Calculations on zirconium gold aluminum silicide (Zr$_{3}$AuAl$_{3}$Si$_{2}$) (P$\bar{6}$2m) with HSE06 yield a computed bandgap of 0.00 eV.
With DSH, we obtain for Sc$_{2}$SbAsO$_{6}$ (R3m) ((10$\bar{1}$0)-plane biaxial strain: +1.6%, cell clamped out of plane) a computed min. direct gap of 6.313 eV.
Calculations on intermetallic CaIn$_{4}$Bi$_{2}$ (C2/m) with r2SCAN yield a formation energy per atom of -0.21 eV/atom.
Calculations on intermetallic MoIrNiZn (I$\bar{4}$m2) with HSE06 yield a volume per atom of 13.3 Å³/atom.
With HSE06, we obtain for intermetallic PtCu$_{3}$ (Cmmm) a density of states N(E) averaged over approximately E$_{F}$ ± 0.2 eV of 0.213 states/eV per atom and an average band velocity magnitude at E$_{F}$ of 10.54 10⁵ m/s.
Calculations on niobium zirconium carbide (NbZr$_{3}$C$_{4}$) (Pmmm) (at the lattice parameters of NbTi$_{3}$C$_{4}$) with r2SCAN yield a nearest-neighbor distance averaged over all atoms of 2.170 Å and an avg. NN distance at the Zr site (6 neighbors) of 2.193 Å.
Calculations on HfPtSSe$_{3}$ (P3m1) with r²SCAN+D3(BJ) yield a minimum optical phonon frequency ω$_{min}$ at the Γ point (imaginary modes negative) of 22.72 cm⁻¹.
With SevenNet-0 (machine-learned potential), we obtain for Sc3MoRu4 (P4/mmm) a volume per atom of 16.1 Å³/atom.